Calculated properties

1. rhombohedral LaAlO₃, fluorine interstitial: DD-RSH-CAM distance from the F atom to its nearest neighbour, Al (charge +1) 1.92 Å, distance from the F atom to its nearest neighbour, Al (charge -1) 2.04 Å